DFT results

When Mg0.5Zn0.5O (alloy) is measured, the band gap is 4.5 eV (film, metastable solid solution). RS-DDH gives the magnesium zinc oxide MgZnO2 (#166) (+3.6% [0001]/[11-20] shear strain) a computed VBM–CBM gap of 5.1 eV.

r2SCAN predicts that the sodium rubidium bismuth telluride NaRbBi2Te4 (#5) has a direction-averaged hole mass m_h (harmonic mean) of 2.027 m_e.

PET-OMAD-S (machine-learned potential) gives the copper zinc lead sulfide Cu2ZnPbS4 (#121) an elastic stiffness c44 of 34.46 GPa, a ν (Hill average) of 0.343, a polycrystalline longitudinal elastic wave velocity v_l of 4.329 km/s, a polycrystalline transverse sound velocity of 2.118 km/s and a θ_D^el of 260.4 K.

HSE06 gives strontium aluminum tantalate (#225) (fixed Ba2AlTaO6 cell) a computed VBM–CBM gap of 5.1 eV.

SOGGA predicts that YLaAl4 intermetallic (#216) has an average volume per atom of 21 Å³/atom.

MACE-MPA-0+D3(BJ) (machine-learned potential) predicts that In4SeS3 (Cm) (remark: without LO-TO splitting) has a highest phonon wavenumber at q = 0 (without LO–TO splitting) of 297 cm-1.

r2SCAN gives the strontium calcium bismuth oxide Sr3Ca2Bi2O2 (#115) (remark: doubtful) a lowest optical-branch frequency at the BZ center (negative for an imaginary mode) of -49.80 cm-1.

PBEsol predicts that the yttrium gallium silicide Y4GaSi3 (#8) (remark: doubtful: it relaxed to a cell whose proportions differ from the given one's by over 8%) has an average volume per atom of 22 Å³/atom.

MACE-MPA-0 (machine-learned potential) gives PdAl (P213) (+2.25% shear strain between [110] and [001]) an E(ε) − E(0) of 1.419 meV/atom and a shear stress τ of 1.380 GPa.

PBEsol gives HgSr2O2Cl2 (#12) ((001) plane strained biaxially by +1%) a lowest optical-branch frequency at the BZ center (negative for an imaginary mode) of 55.73 cm-1, an average ε_∞ of 3.576 and a polarization-averaged long-wavelength refractive index of 1.891.

r2SCAN gives the magnesium cadmium mercury telluride Mg2Cd2HgTe5 (#160) ((0001) plane strained biaxially by -2.4%) a lowest optical-branch frequency at the BZ center (negative for an imaginary mode) of 17.66 cm-1.

PBEsol gives SrCu4In (F-43m) (on the lattice of CaCu4In) a near-Fermi-level density of states (DOS, window half-width ≈ 0.2 eV) of 0.455 states/eV per atom, a free-carrier plasma energy averaged over all directions of 4.714 eV and a ⟨ρλ⟩ (orientational average) of 12.43 10⁻¹⁶ Ω m².

PBEsol gives Ta3CrMo2 intermetallic (#123) a bulk modulus B_0 of 242 GPa.

SevenNet-l3i5 (machine-learned potential) predicts that Li2SiS3 (#9) has a bulk modulus B_0 of 30 GPa.

PBEsol gives Li2SiSSe2 (#36) an effective mass of electrons of 0.52 m_e.

HISS gives BaAg2SiSe4 (I-42m) (+1% biaxial strain in the (001) plane) (remark: without LO-TO splitting) a highest phonon wavenumber at q = 0 (without LO–TO splitting) of 430 cm-1.